Computed values

corundum (Al$_2$O$_3$), complex of hafnium at the aluminum position and nitrogen at the oxygen position, charge 0, atom: N with 3 Al at 1.84 to 1.94 Å and 1 Hf at 2.01 Å, part of the defect by PBEsol ΔSCF on r2SCAN geometries (remark: such values missed their lab check) -> N 1s binding energy minus that of nitrogen substituting for oxygen in charge state -1 0.91 eV
wurtzite GaN (P63mc), B on Ga's site next to Ca on Ga's site, charge -1, atom: N with 1 B at 1.46 Å, 2 Ga at 1.94 Å and 1 Ca at 2.28 Å, 1.5 Å from the defect by HSE06 ΔSCF on r2SCAN geometries (remark: such values missed their lab check) -> N 1s binding energy shift with respect to the pristine bulk -0.71 eV
Mo(110) slab with a p(2×1) array of O adatoms in threefold-coordinated hollows (½ monolayer), N atom (in C9H17N2Zr; bonded to 2 C and Zr, and to Mo of the surface) of reacted ZrCp(NMe2)3 (split into C9H17N2Zr (on Mo and O) and C2H6N (on Mo)), coverage 0.89 per nm² by PBEsol ΔSCF on r2SCAN+rVV10 geometries (remark: not checked against measurements; other products may be lower) -> core-level N 1s binding-energy shift (relative to N bonded to 2 C and Zr in gaseous ZrCp(NMe2)3, a mean over 3 such atoms, after adding the adsorbate-free surface's work function) 0.56 eV
hydroxylated wurtzite ZnO(10-10), with 3.0 terminal OH, 3.0 bridging OH and 3.0 H2O per nm², N atom (in C8H24N4Ta; bonded to 2 C and Ta; one of 4 alike) of the adsorbed product of the step O-H* + Ta(NMe2)5 → O-Ta(NMe2)4* + HNMe2, coverage 0.75 per nm² by r2SCAN ΔSCF on r2SCAN+rVV10 geometries (remark: not checked against measurements; the product may have lower forms) -> N 1s core-level shift referenced to N with 2 C neighbours and one Ta neighbour in Ta(NMe2)5 vapour, averaged over 5 such atoms -0.69 eV, initial-state contribution to the N 1s core-level binding-energy shift relative to N bonded to 2 C and Ta in gaseous Ta(NMe2)5, averaged over 5 such atoms 0.07 eV, core-hole screening contribution to the nitrogen 1s shift relative to N bonded to 2 C and Ta in gaseous Ta(NMe2)5, mean of 5 such atoms -0.76 eV
Cl/Si$_{0.5}$Ge$_{0.5}$(100)-(2×1) with two Cl per dimer, one on each atom, N atom (in H8NSi3; bonded to 3 Si) of reacted trisilylamine (split into ClH8NSi3 (with Cl from the slab, with no bond to the surface) and H (on Ge)), coverage 0.82 per nm² by PBEsol ΔSCF on r2SCAN+rVV10 geometries (remark: not checked against measurements; one random arrangement of the alloy; other products may be lower) -> XPS chemical shift of N 1s vs. N bonded to 3 Si in SiH$_3$(NSi$_2$H$_6$)(g) -0.68 eV
clean c-TaN(100) with a distorted structure, N atom (in C12H30N4W; bonded to C and W, and to Ta of the surface; one of 2 alike) of reacted W(NtBu)2(NMe2)2 (split into C10H24N3W (on N and Ta) and C2H6N (on Ta)), coverage 0.65 per nm² by RPBE ΔSCF on r2SCAN+rVV10 geometries (remark: not checked against measurements; the thin slab distorts; the surface is metastable, as it has a lower form; the slab is probably too thin, so it may be 0.4 eV off; other products may be lower) -> core-level N 1s binding-energy shift (relative to N bonded to C and W in gaseous W(NtBu)2(NMe2)2, after adding the adsorbate-free surface's work function) -1.12 eV
Si3N4 on the polar faces of GaN, N atom (bonded to 3 Si at 1.70 to 1.85 Å; 1.9 Å from the defect's centre; 3.6 Å into the amorphous Si3N4 from the interface at the N face (000-1) of GaN) at a Si dangling bond (backed by three N) (charge -1; 5.2 Å into the amorphous Si3N4 from the interface at the N face (000-1) of GaN) in a stack by r2SCAN ΔSCF on HSE06 geometries (remark: atoms' shifts narrowly missed their lab check; one small model of the interface; includes this model's interface dipole) -> ΔBE(N 1s) vs. the interior average of defect-free GaN -1.31 eV
beta-N$_4$Si$_3$, complex of germanium at the silicon position and a vacancy on the nitrogen sublattice, charge +3, on the N site with 3 Si at 1.73 Å, atom: N with 1 Ge at 1.75 Å and 2 Si at 1.76 Å, 1.8 Å from the defect by PBEsol ΔSCF on r2SCAN geometries (remark: such values missed their lab check) -> nitrogen 1s core-electron binding energy minus its value at the same site in the defect-free lattice 2.09 eV, N 1s core-level shift with respect to the site-averaged pristine bulk value 2.19 eV
clean m-HfO$_2$(001), N atom (in C10H30N5Ta; bonded to 2 C and Ta, and to Hf of the surface; N-C 1.48 Å, N-Ta 2.70 Å, N-surface Hf 2.25 Å) of reacted Ta(NMe2)5 (split into C8H24N4Ta (on Hf and O) and C2H6N (on Hf)), coverage 0.95 per nm² by r2SCAN ΔSCF on r2SCAN+rVV10 geometries (remark: not checked against measurements; the surface is metastable, as it has a lower form; includes a rearrangement of the slab; other products may be lower) -> N 1s core-level shift referenced to N with 2 C neighbours and one Ta neighbour in Ta(NMe2)5 vapour, averaged over 5 such atoms 0.01 eV, initial-state contribution to the N 1s core-level binding-energy shift relative to N bonded to 2 C and Ta in gaseous Ta(NMe2)5, averaged over 5 such atoms 1.09 eV, core-hole screening contribution to the nitrogen 1s shift relative to N bonded to 2 C and Ta in gaseous Ta(NMe2)5, mean of 5 such atoms -1.08 eV
hydroxyl-covered monoclinic ZrO$_2$(001) with a bridging OH density of 7.5 × 10¹⁴ cm⁻², N atom (in C8H26HfN4; bonded to 2 C and Hf; one of 2 alike) of reacted Hf(NMe2)4 (turned into C8H26HfN4 (with H2 from the slab, on O)), coverage 0.93 per nm² by r2SCAN ΔSCF on r2SCAN+rVV10 geometries (remark: not checked against measurements; other products may be lower) -> core-level shift (CLS) of N 1s referenced to the N atom with 2 C and one Hf as nearest neighbors in an isolated Hf(NMe2)4 molecule -0.31 eV, N 1s BE shift due to initial-state effects, relative to N with bonds to 2 C and Hf in Hf(NMe2)4 vapor 0.63 eV, core-hole screening contribution to the N 1s core-level shift with respect to N bound to 2 C and Hf in gas-phase TDMAH -0.94 eV
bare Ir(111), N atom (in a molecule with no bond to the surface; bonded to H and 2 Si) of intact adsorbed SiMe3(NHSiMe3), coverage 0.98 per nm² by RPBE ΔSCF on r2SCAN+rVV10 geometries (remark: not checked against measurements; at best metastable, as a reacted form is lower) -> core-level N 1s binding-energy shift (relative to N bonded to H and 2 Si in gaseous SiMe3(NHSiMe3), after adding the adsorbate-free surface's work function) -0.90 eV
uncovered (0001) face of cobalt, N atom (bonded to 2 H and C, and to Co of the surface) of intact adsorbed BuNH2, coverage 1.19 per nm² by RPBE ΔSCF on r2SCAN+rVV10 geometries (remark: not checked against measurements) -> core-level N 1s binding-energy shift (relative to N bonded to 2 H and C in gaseous BuNH2, after adding the adsorbate-free surface's work function) -0.23 eV
bare (110) face of RuAl, N atom (bonded to 2 C and Ta; one of 3 alike) of intact adsorbed Ta(NMe2)5, coverage 1.00 per nm² by PBEsol ΔSCF on r2SCAN+rVV10 geometries (remark: not checked against measurements; at best metastable, as a reacted form is lower) -> core-level N 1s binding-energy shift (relative to N bonded to 2 C and Ta in gaseous Ta(NMe2)5, a mean over 5 such atoms, after adding the adsorbate-free surface's work function) -0.18 eV
orthorhombic-phase Hf$_{0.5}$Zr$_{0.5}$O$_2$ with TiN(111) top and bottom electrodes, N atom (bonded to 6 Ti at 2.06 to 2.13 Å; 3.0 Å from the defect's centre; 1.2 Å into the electrode from the electrode's outer plane that the polarization points towards) at O on N's site (1.2 Å into the electrode from the electrode's outer plane that the polarization points towards) in a stack by r2SCAN ΔSCF (remark: atoms' shifts narrowly missed their lab check; one small model of the interface; the stack's own moments are left out) -> N 1s core-level shift relative to the same atom in the defect-free structure 0.14 eV
Si3N4 on the polar faces of Al0.25Ga0.75N, N atom (bonded to 1 H at 1.05 Å, 1 N at 1.52 Å and 2 Si at 1.92 to 1.96 Å; 1.5 Å from the defect's centre; 2.2 Å into the amorphous Si3N4 from the interface at the metal face (0001) of Al0.25Ga0.75N) at an N dangling bond (backed by two Si and one Ga) (charge +1; 1.4 Å into the amorphous Si3N4 from the interface at the metal face (0001) of Al0.25Ga0.75N) in a stack by HSE06 ΔSCF (remark: atoms' shifts narrowly missed their lab check; one small model of the interface) -> N 1s core-level shift relative to the same atom in the defect-free structure 3.28 eV
4H-CSi, complex of interstitial nitrogen and interstitial nitrogen, 4H polytype, charge -2, on the C site with 4 Si at 1.88 to 1.90 Å, atom: N with 1 C at 1.44 Å and 3 Si at 1.81 to 1.85 Å, part of the defect by r2SCAN ΔSCF (remark: such values missed their lab check) -> N 1s binding energy minus that of nitrogen substituting for carbon in charge state +1 -4.29 eV, N 1s initial-state CLS vs. N_C (q = +1) -4.55 eV, final-state component of the N 1s CLS (vs. N_C with q = +1) 0.26 eV
SiO2 on the polar faces of GaN, N atom (bonded to 1 Si at 1.88 Å and 3 Ga at 1.89 to 1.97 Å; bonded to the added Si; 1.6 Å into the GaN from the interface at the Ga face (0001) of GaN) at a Ga dangling bond (backed by three N) with Si in place of the Ga (charge 0; 0.6 Å into the GaN from the interface at the Ga face (0001) of GaN) in a stack by PBEsol ΔSCF on HSE06 geometries (remark: atoms' shifts narrowly missed their lab check; one small model of the interface) -> N 1s core-level shift relative to the same atom in the defect-free structure 0.14 eV, initial-state contribution to the N 1s core-level shift relative to the same atom without the defect 0.25 eV, ΔE$_B$^final(N 1s), screening term only, vs. the same atom without the defect -0.11 eV
AlN, complex of gallium at the aluminum position and silicon at the aluminum position, charge -1, atom: N with 1 Si at 1.68 Å, 2 Al at 1.88 Å and 1 Ga at 2.18 Å, 1.7 Å from the defect by PBEsol ΔSCF on r2SCAN geometries (remark: such values missed their lab check) -> N 1s binding energy shift with respect to the pristine bulk -0.92 eV
SiO2 on the polar faces of Al0.25Ga0.75N, N atom (bonded to 1 Al at 1.80 Å and 3 Ga at 1.90 to 1.96 Å; 1.9 Å from the defect's centre; 1.6 Å into the Al0.25Ga0.75N from the interface at the metal face (0001) of Al0.25Ga0.75N) at a Ga dangling bond (backed by three N) (charge +1; 0.7 Å into the Al0.25Ga0.75N from the interface at the metal face (0001) of Al0.25Ga0.75N) in a stack by PBEsol ΔSCF on HSE06 geometries (remark: atoms' shifts narrowly missed their lab check; one small model of the interface) -> N 1s core-level shift relative to the same atom in the defect-free structure 0.50 eV, initial-state contribution to the N 1s core-level shift relative to the same atom without the defect 0.43 eV, ΔE$_B$^final(N 1s), screening term only, vs. the same atom without the defect 0.07 eV
α-cristobalite SiO$_2$(101) surface with 4.9 single silanol groups per nm², N atom (in a molecule with no bond to the surface; bonded to H and 2 C; accepting an H bond from O, donating an H bond to O) of intact adsorbed HNEtMe, coverage 0.61 per nm² by HSE06 ΔSCF on r2SCAN+rVV10 geometries (remark: not checked against measurements; at best metastable, as a reacted form is lower) -> core-level N 1s binding-energy shift (relative to N bonded to H and 2 C in gaseous HNEtMe) 0.83 eV
coherent epitaxial film of Al$_{0.25}$Ga$_{0.75}$N on the (0001) surface of GaN, N atom (bonded to 4 Ga at 1.92 to 1.97 Å; 3.2 Å from the defect's centre; 3.5 Å into the GaN from the interface at the N face (000-1) of GaN) at an N vacancy (charge -1; 3.6 Å into the GaN from the interface at the N face (000-1) of GaN) in a stack by r2SCAN ΔSCF on HSE06 geometries (remark: atoms' shifts narrowly missed their lab check; one small model of the interface; the alloy is an ordered stand-in) -> N 1s core-level shift relative to the same atom in the defect-free structure -0.60 eV
h-BN (P63/mmc), Al on B's site next to a vacancy of N, at the measured lattice, charge +1, atom: N with 2 B at 1.40 to 1.43 Å and 1 Al at 1.77 Å, 1.8 Å from the defect by PBEsol ΔSCF on r2SCAN geometries (remark: such values missed their lab check) -> N 1s binding energy shift with respect to the pristine bulk -0.33 eV
bare (110) face of NiAl, N atom (bonded to 2 C and Hf; one of 2 alike) of intact adsorbed HfCp(NMe2)3, coverage 1.08 per nm² by RPBE ΔSCF on r2SCAN+rVV10 geometries (remark: not checked against measurements; the hole is probably overscreened in this small cell; a charge-transfer final state, so the main line may lie higher) -> core-level N 1s binding-energy shift (relative to N bonded to 2 C and Hf in gaseous HfCp(NMe2)3, a mean over 3 such atoms, after adding the adsorbate-free surface's work function) 0.85 eV
Si(100)-p(2×2) (clean, buckled dimers), N atom (bonded to 2 C and Ta; one of 3 alike) of intact adsorbed Ta(NMe2)5, coverage 0.85 per nm² by r2SCAN ΔSCF on r2SCAN+rVV10 geometries (remark: not checked against measurements; partly dissociated, with a bond stretched by over 18%; at best metastable, as a reacted form is lower; less sure, as electrons probably drifted into a level that the hole pulls down) -> N 1s core-level shift referenced to N with 2 C neighbours and one Ta neighbour in Ta(NMe2)5 vapour, averaged over 5 such atoms 1.94 eV, core-hole screening contribution to the nitrogen 1s shift relative to N bonded to 2 C and Ta in gaseous Ta(NMe2)5, mean of 5 such atoms -1.58 eV
uncovered (110) face of copper, N atom (in NH2; bonded to 2 H, and to 2 Cu of the surface; one of 2 alike) of the adsorbed product of the step N2H4 → NH2* + NH2* (N2H4 dissociates at its N-N bond), coverage 0.93 per nm² by PBEsol ΔSCF on r2SCAN+rVV10 geometries (remark: not checked against measurements; the product may have lower forms) -> E$_B$(N 1s) + Φ(adsorbate-free surface) − E$_B$(N 1s, N bonded to 2 H and N in N$_2$H$_4$ gas) -3.65 eV
TaN(001)–amorphous HfO$_2$–TaN(001) junction with O added at an areal density of 4.8 nm⁻², N atom (bonded to 5 Ta at 2.11 to 2.28 Å; 2.5 Å from the defect's centre; in the electrode's outer plane) at interstitial O (1.9 Å into the amorphous HfO2 from the electrode's outer plane) in a stack by r2SCAN ΔSCF (remark: atoms' shifts narrowly missed their lab check; one small model of the interface; the stack has a lower, rebuilt form; includes a wider rearrangement of the stack) -> N 1s core-level shift relative to the same atom in the defect-free structure -0.35 eV
bare TiN(100), N atom (bonded to 2 C and Sn, and to Ti of the surface) of intact adsorbed Sn(NMe2)4, coverage 0.86 per nm² by r2SCAN ΔSCF on r2SCAN+rVV10 geometries (remark: not checked against measurements; at best metastable, as a reacted form is lower) -> Fermi-referenced nitrogen 1s binding energy plus the adsorbate-free surface's work function, minus the 1s binding energy of nitrogen bonded to 2 C and Sn in gaseous Sn(NMe2)4 -0.95 eV, initial-state ΔBE of N 1s (reference: N bonded to 2 C and Sn in Sn(NMe2)4 vapor, work function of the adsorbate-free surface added) 1.43 eV, final-state (screening) part of the N 1s shift (relative to N bonded to 2 C and Sn in gaseous Sn(NMe2)4, after adding the adsorbate-free surface's work function) -2.38 eV
Al$_2$O$_3$/GaN(0001), N atom (bonded to 1 N at 1.52 Å and 3 Ga at 2.02 to 2.10 Å; 1.6 Å from the defect's centre; 6.4 Å into the GaN from the interface at the N face (000-1) of GaN) at a Ga vacancy (charge +3; 6.1 Å into the GaN from the interface at the Ga face (0001) of GaN) in a stack by r2SCAN ΔSCF on HSE06 geometries (remark: atoms' shifts narrowly missed their lab check; one small model of the interface; the glass has partly ordered; atoms move off their sites) -> ΔBE(N 1s) vs. the interior average of defect-free GaN 2.08 eV
Al$_2$SiO$_5$/GaN(0001), N atom (bonded to 4 Ga at 1.89 to 2.04 Å; 1.9 Å from the defect's centre; 1.5 Å into the GaN from the interface at the Ga face (0001) of GaN) at a Ga dangling bond (backed by three N) (charge +1; 1.2 Å into the GaN from the interface at the Ga face (0001) of GaN) in a stack by PBEsol ΔSCF on HSE06 geometries (remark: atoms' shifts narrowly missed their lab check; one small model of the interface) -> ΔBE(N 1s) vs. the interior average of defect-free GaN 0.95 eV, initial-state (IS) core-level shift ΔE$_{IS}$ of N 1s, with the mean binding energy inside the defect-free GaN taken as zero 0.94 eV, total N 1s BE shift minus its initial-state part (ref. mean line inside defect-free GaN) 0.01 eV
bare GaAs(110), N atom (bonded to 2 C and Sn, and to Ga of the surface) of intact adsorbed Sn(NMe2)4, coverage 0.74 per nm² by HSE06 ΔSCF on r2SCAN+rVV10 geometries (remark: not checked against measurements; partly dissociated, with a bond stretched by over 18%) -> XPS chemical shift of N 1s relative to nitrogen bonded to 2 C and Sn in gaseous tetrakis(dimethylamino)tin 0.34 eV
uncovered (110) face of tungsten, N atom (bonded to 2 C and Zr) of intact adsorbed ZrCp(NMe2)3, coverage 0.88 per nm² by r2SCAN ΔSCF on r2SCAN+rVV10 geometries (remark: not checked against measurements; partly dissociated, with a bond stretched by over 18%; the hole is probably overscreened in this small cell; a charge-transfer final state, so the main line may lie higher) -> core-level N 1s binding-energy shift (relative to N bonded to 2 C and Zr in gaseous ZrCp(NMe2)3, a mean over 3 such atoms, after adding the adsorbate-free surface's work function) 0.13 eV, final-state (screening) part of the N 1s shift (relative to N bonded to 2 C and Zr in gaseous ZrCp(NMe2)3, a mean over 3 such atoms, after adding the adsorbate-free surface's work function) -1.64 eV